Within PET-OMat-S (machine-learned potential), the Pd3Se2 (0001) surface (R32, rhombohedral) (film thickness 10.4 Å) is found to have a specific surface energy of 0.8 J m⁻².
Within DFT-r2SCAN, the PdCsBr3 (110) surface (C2/c, monoclinic) (film thickness 19.0 Å) is found to have a specific surface energy of 0.1 J m⁻².
the IrNaS2 (11-20) surface (P-3m1, trigonal) (film thickness 9.1 Å) was studied in DFT-PBEsol, where its specific surface energy equals 1.2 J m⁻².
the PdRu2Hf3 (101) surface (P4/mmm, tetragonal) (film thickness 12.1 Å) was studied in rev-vdW-DF2 (remark: doubtful: it includes the strain energy of another functional's geometry), where its specific surface energy equals 2.6 J m⁻².
the Zn2CuAg (100) surface (I-4m2, tetragonal) (film thickness 7.4 Å) was studied in DFT (LDA) (remark: doubtful: it includes the strain energy of another functional's geometry), where its specific surface energy equals 1.5 J m⁻².
the Cu3Si2 (10-11) surface (R-3m, rhombohedral) (film thickness 4.6 Å) was studied in DFT-r2SCAN, where its specific surface energy equals 1.1 J m⁻².
Within DFT-r2SCAN, the SnAgMg (110) surface (F-43m, cubic) (film thickness 9.1 Å) is found to have a specific surface energy of 0.9 J m⁻².
The (001) surface of YbPdZn (Pnma) (7.8 Å film) was studied in N12 (remark: doubtful: it includes the strain energy of another functional's geometry), where its specific surface energy equals 1.2 J m⁻².
Within r2SCAN+rVV10, the (100) surface of V3Rh7 (C2/m) (13.3 Å film) is found to have a specific surface energy of 3.0 J m⁻².
Within DFT-HSE06, the (11-20) surface of HfAuAl (P-6m2) (4.4 Å film) (remark: doubtful: it includes the strain energy of another functional's geometry) is found to have a specific surface energy of 1.7 J m⁻².
Within LDA (VWN), the CuPtFe (110) surface (Imm2, orthorhombic) (film thickness 8.6 Å) (remark: doubtful: it includes the strain energy of another functional's geometry) is found to have a specific surface energy of 2.1 J m⁻².
the Ni4Co2Zr (101) surface (I4/mmm, tetragonal) (film thickness 7.3 Å) was studied in DFT-HSE06 (remark: doubtful: it includes the strain energy of another functional's geometry), where its specific surface energy equals 1.7 J m⁻².
Within EAM (force field), the Mo8Ti (100) surface (C2/m, monoclinic) (film thickness 6.0 Å) is found to have a specific surface energy of 2.8 J m⁻².
Within DFT-r2SCAN, the (110) surface of MgLa2Zn (P4/mmm) (5.3 Å film) is found to have a specific surface energy of 0.8 J m⁻².
Within r2SCAN+D3(BJ)+SOC, the RuTaTi4 (010) surface (C2/m, monoclinic) (film thickness 4.5 Å) (remark: doubtful: it includes the strain energy of another functional's geometry) is found to have a specific surface energy of 2.6 J m⁻².
the Ta2CuO6 (001) surface (P-1, triclinic) (film thickness 17.8 Å) was studied in DFT-HSE06 (remark: not the ground state), where its specific surface energy equals 1.3 J m⁻².
Within DFT (LDA), the LiRbO (100) surface (Pnma, orthorhombic) (film thickness 9.7 Å) (remark: doubtful: it includes the strain energy of another functional's geometry) is found to have a specific surface energy of 0.5 J m⁻².
Within DFT-HSE06, the ordered Mg0.5Cd0.5Te (110) surface (Pmc2_1, orthorhombic) (film thickness 11.9 Å) is found to have a specific surface energy of 0.3 J m⁻².
Within DFT-PBEsol, the Ag2CaLi2P2 (10-11) surface (R-3m, rhombohedral) (film thickness 7.3 Å) is found to have a specific surface energy of 1.0 J m⁻².
Within PET-OMAD-S (machine-learned potential), the (10-10) surface of Sr2CaAg3 (P-3m1) (13.9 Å film) is found to have a specific surface energy of 0.6 J m⁻².
Within EAM (force field), the (101) surface of Mo2Ni (I4/mcm) (5.5 Å film) is found to have a specific surface energy of 2.2 J m⁻².
Within vdW-DF-cx, the AlGaZn2Ca (100) surface (Imm2, orthorhombic) (film thickness 12.2 Å) (remark: doubtful: it includes the strain energy of another functional's geometry) is found to have a specific surface energy of 1.4 J m⁻².
Within optB86b-vdW, the Rh2Ti (100) surface (Pnma, orthorhombic) (film thickness 10.5 Å) (remark: doubtful: it includes the strain energy of another functional's geometry) is found to have a specific surface energy of 2.8 J m⁻².
the CoCeGe (100) surface (P4/nmm, tetragonal) (film thickness 4.1 Å) was studied in DFT-PBEsol, where its specific surface energy equals 1.2 J m⁻².